Computed values

| crystal | space group | system | functional | remark | result |
|---|---|---|---|---|---|
| O vacancy with added NH near the a-Al2O3/a-SiO2 interface | - | depth in a-Al2O3 = 0.6 Å, relative to interface 1 | r²SCAN | one site in one model; not checked against measurements | passivation reaction energy (negative if exothermic) exchanging atoms with N2 molecules and H2 molecules (Fermi level at mid-gap of amorphous Al2O3) -2.68 eV; passivation reaction energy (negative if exothermic) from NH3, releasing H2 (Fermi level at mid-gap of amorphous Al2O3) -1.69 eV |
| hydroxylated β-Ga2O3(010), with 5.8 terminal OH and 5.8 bridging OH per nm² | - | surface Ga atom (bonded to 4 O, and to S of the adsorbate; 1.9 Å below the adsorbate-free surface's top heavy atom) beside the adsorbed product of the step OH* + H2S → SH* + H2O, coverage 0.73 per nm² | r2SCAN+rVV10 | the product may have lower forms | shortest bond length Ga-O 1.89 Å; longest bond length Ga-O 2.04 Å; bond length Ga-S (to the adsorbate) 2.28 Å |
| single Re atom on suspended single-layer 1H-MoTe2 with one V_Te in the top face | - | adsorption site on approach from below | r2SCAN+rVV10 | - | Bader charge of Re 0.24 e; Hirshfeld moment of Re 4.55 μB; net spin moment 7 μB; shortest Re-Te distance 2.74 Å |
| CH2 adsorbed on Si-terminated MnP-structured RhSi(011) (b < a < c) precovered with 15.2 Si nm⁻² | - | periodic surface cell of 1.58 square nanometres | optB88-vdW//rev-vdW-DF2 | the same calculation in rev-vdW-DF2 missed its lab check on clean surfaces; an adsorbed state may be short-lived | formation energy (against CH4(g) and H2(g)) 0.17 eV; change in adsorption energy from the clean surface (positive if weaker) -0.74 eV |
| 3R-MoS2 | R3m | interstitial Al, with the pure elements as reservoirs | HSE | a lower state may be missing; not checked against measurements | formation energy with Fermi level at valence band top (charge +3) 0.17 eV |
| monoclinic ZrO2 | P21/c | C on O's site next to Mg on Zr's site, charge 0, spin 1, on the O site with 3 Zr at a mean 2.09 Å, about C1 symmetry, nucleus: O with 3 Zr at 2.15 to 2.21 Å and 1 Mg at 2.27 Å, 2.7 Å from the atom with the most spin | HSE | - | net p spin on the atom (in its PAW sphere) 0.022 electrons |
| trimolybdenum silicide | Pm-3n, no. 223 | manganese diffusion via vacancies, substitutional on the Mo site, paired with a Mo vacancy, chemical potentials limited by the elemental phases or spontaneous vacancy formation, competing compounds neglected | RPBE on r2SCAN geometries | the same calculation in r2SCAN missed its lab check; an upper bound; diffusion in real samples may be far faster | activation energy of diffusion with equilibrium vacancies (Mo-rich) 4.24 eV; activation energy of diffusion with equilibrium vacancies (Si-rich) 3.83 eV |
| the reactant complex of the gas-phase reaction MoO2(acac)2 + C6H5OH → MoO2(OC6H5)(acac) + Hacac | - | singlet; second reactant: a molecular model of a phenolic hydroxyl; surface modeled: an oxidised carbon mask, or a resist; Hacac: acetylacetone (enol), acac: acetylacetonate | ωB97X-D3(BJ) | - | H-O distance (bond that the reaction forms) 2.81 Å; H-O Mayer bond order (bond that the reaction forms) 0.00 |
| solid Al2(NHtBu)2(NMe2)4 | - | molecular solid, P21/c, 2 f.u. per primitive cell | r2SCAN+rVV10//rev-vdW-DF2 | the same calculation in rev-vdW-DF2 missed its lab check on differences between like compounds; melting and decomposition are ignored | log10 of the vapor pressure in Pa (25 °C) -6.5; log10 of the vapor pressure in Pa (125 °C) -0.5; log10 of the vapor pressure in Pa (175 °C) 1.5; log10 of the vapor pressure in Pa (225 °C) 3.1; sublimation temperature at a vapor pressure of 1 Torr 465 K |
| zinc blende ZnS | F-43m, no. 216 | substitutional nitrogen impurity at the sulfur site (N_{S}), each chemical potential set to the energy per atom of the pure element | r2SCAN with HSE06 band edges | not checked against measurements | formation energy with Fermi level in mid gap 2.57 eV; most stable charge with Fermi level in mid gap -1 e |
| the reaction 2 Ni(Me-amd)2(g) + 3 SiH2I2(g) → Ni2Si(s) + 2 SiI3N(C(CH3)(NCH3))(CH3)(g) + 2 HMe-amd(g) + 2 H2(g) | - | HMe-amd: N,N'-dimethylacetamidine, Me-amd: N,N'-dimethylacetamidinate | ωB97M(2) with measured sublimation enthalpies and rev-vdW-DF2's formation energy of the solid | the same calculation in ωB97M-V missed its lab check | reaction enthalpy at 298 K -4.60 eV |
| w-aluminum nitride | - | silicon–magnesium defect pair (Si_{Al}–Mg_{Al}), charge +1, spin 1/2, about C1 symmetry, nucleus: Mg with 4 N at 1.98 to 2.24 Å, part of the defect, 2.24 Å from the atom with the most spin | HSE | the isotropic part lacks core polarization | principal ²⁵Mg hyperfine value (smallest in size) 5.25 MHz; principal ²⁵Mg hyperfine value (middle in size) 10.7 MHz; principal ²⁵Mg hyperfine value (largest in size) 10.7 MHz |
| Ge-H cleavage reaction between the OH⁻ anion and SiGe in aqueous media (cluster model: Ge(GeH3)(SiH3)2-H) | - | 3 additional explicit water molecules, 1 M etchant, direct pathway without adduct formation | ωB97M-V/SMD//B3LYP-D4 | this method missed its lab check; the change with temperature is unreliable; ωB97M-V's barriers for Ge and SiGe are far above those from measured etch rates | Gibbs energy barrier at 80 °C (largest rise from the reactants or any minimum reached first) 143.5 kJ/mol; log10 of the Eyring rate per bond in s⁻¹ (80 °C, 1 mol/L of etchant) -8.4 |
| bare iridium (111) substrate | - | band of the antisymmetric N-C stretch of CH3 bonded to N (mixed with the rock of CH3 bonded to N; the lower in wavenumber of 2 such; one mode per cell) at the reacting site before the step SiMe3* → SiMe2* + Me* (earlier: SiMe3(NMe2) dissociates at its bond to NMe2), slab model with a cell area of 1.0 nm² | r2SCAN+rVV10 | - | mean length of the stretching bonds 1.470 Å; Cartesian force constant between the bond's two atoms (along the bond) 17.5 eV/Å²; share of the named motion in the band 47 % |
| vapor-phase conversion of TaH2Cl3 and BH3 into TaH3Cl2 and BH2Cl by exchange of ligands | - | - | CCSD(T)//ωB97X-D3(BJ) | not checked against measurements | reaction enthalpy at 298 K 49.0 kJ/mol |
| a-In–Ga–Zn–O with cation ratio In:Ga:Zn = 3:1:2 | - | O atom (bonded to 2 In and 2 Zn; 2.97 Å from the defect) at interstitial H (charge -1; as a hydroxyl; nearest metals In at 2.5 Å, In at 2.6 Å, Zn at 2.6 Å, Zn at 2.7 Å and Zn at 2.7 Å) | r²SCAN | such values missed their lab check; a learned potential made the glass; metals trap two of the electrons, and in HSE06 such forms are almost never as stable as charge +1; includes a lasting rearrangement of the glass | quadrupole coupling C_Q of ¹⁷O -2.74 MHz; field-gradient asymmetry η 0.86 |
| a-In–Ga–Zn–O with cation ratio In:Ga:Zn = 2:3:1 | - | Zn atom (bonded to 4 O at 1.88 to 2.19 Å), melt-quench model no. 4, without defects | r2SCAN with semicore states | such values missed their lab check; a learned potential made the glass | quadrupole coupling C_Q of ⁶⁷Zn 35.6 MHz |
| amorphous In-Ga-Zn oxide (In:Ga:Zn = 1:4:1) | - | O atom (of a hydroxyl; neighbours Ga at 2.08 Å (which has 5 O), Ga at 2.12 Å (5 O), In at 2.28 Å (3 O); H at 0.974 Å; 0.97 Å from the defect) at interstitial H (charge -1; as a hydroxyl; nearest metals Ga at 2.4 Å, Ga at 2.5 Å, In at 2.5 Å, Ga at 3.3 Å and Ga at 3.5 Å) | r²SCAN | such values missed their lab check; a learned potential made the glass; the structure isn't a minimum in HSE06; metals trap two of the electrons, and in HSE06 such forms are almost never as stable as charge +1; includes a lasting rearrangement of the glass | quadrupole coupling C_Q of ¹⁷O -6.51 MHz; field-gradient asymmetry η 0.16 |
| cubic scandia | Ia-3, no. 206 | substitutional barium impurity at the scandium site (Ba_{Sc}), Wyckoff 8a site with 6 O neighbours, mean distance 2.12 Å, chemical potentials set to the elemental phases | HSE | a hybrid suits this metal reservoir poorly; not checked against measurements | formation energy with Fermi level in mid gap 5.53 eV; most stable charge with Fermi level in mid gap -1 e; formation energy with Fermi level at valence band top (charge +1) 6.00 eV; formation energy with Fermi level at valence band top (charge -1) 8.39 eV |
| bare α-Al2O3(0001) | - | etch step CH3Cl(g) → CH3 (on 1 O) + Cl (on 1 Al), with the surface's O-Al and O-Al formed (CH3Cl breaking its C-Cl bond), 1.37 nm² cell | r2SCAN+rVV10 | - | Cl-C distance at the transition state (a bond that the reaction breaks) 2.37 Å; lower bound on the transition state's imaginary frequency 480 cm-1 |
| a-In–Ga–Zn–O with cation ratio In:Ga:Zn = 3:2:1 | - | In atom (bonded to 5 O at 2.06 to 2.16 Å), melt-quench model no. 6, without defects | r2SCAN with semicore states | such values missed their lab check, which had only other elements; a learned potential made the glass | quadrupole coupling C_Q of ¹¹⁵In 182 MHz |
| F-terminated Si(100)-(2×1) (one F per dimer atom) | - | one impact of a neutral 5 eV Cl atom, polar angle 0°, aim 0.1 Å from highest Si, trajectory clearing F at 1.5 Å above the top by 0.59 Å and Si at the top by 0.10 Å, T_slab = 0 K, depth origin at the host's highest atom, positive downward | r2SCAN molecular dynamics | one trajectory, not a mean | kinetic energy of the slab (at 90.1 fs) 2.82 eV; kinetic energy of the slab (at 118 fs) 3.58 eV; kinetic energy of the slab (at 197.8 fs) 2.31 eV; kinetic energy of the slab (at 239.4 fs) 3.41 eV; kinetic energy of the slab (at 279.4 fs) 3.98 eV; kinetic energy of the slab (at 360.5 fs) 3.06 eV |
| the gas-phase protolysis SiCl2(NH2)2 + NH3 → SiCl(NH2)3 + HCl | - | - | transition-state theory with Eckart tunneling on ωB97M-V//ωB97X-D3(BJ) | this method missed its lab check on rates | log10 of the rate constant in cm³ molecule⁻¹ s⁻¹ (100 °C, high-pressure limit) -15.5; log10 of the rate constant in cm³ molecule⁻¹ s⁻¹ (200 °C, high-pressure limit) -15.1; log10 of the rate constant in cm³ molecule⁻¹ s⁻¹ (300 °C, high-pressure limit) -14.9; log10 of the rate constant in cm³ molecule⁻¹ s⁻¹ (400 °C, high-pressure limit) -14.7 |
| Pt(111) covered with two pseudomorphic monolayers of Cu | - | - | GGA-PBEsol | the added element's arrangement is assumed | d-band centre of top-layer Cu relative to the Fermi level -2.22 eV |